α-cristobalite SiO2(101) with 4.9 single silanols per nm², band of the antisymmetric B-O stretch of OH bonded to B (one mode per cell) at the reacting site before the step B-O-H* + Hf(NMe2)4 → B-O-Hf(NMe2)3* + HNMe2 (earlier: BCl3 binds at O-H and loses Cl as HCl, then H2O replaces the grafted group's Cl with OH, releasing HCl (twice)), 1.6 nm² cell by PBEsol (remark: such values missed their lab check in r2SCAN+rVV10) → harmonic normal-mode frequency 1349 1/cm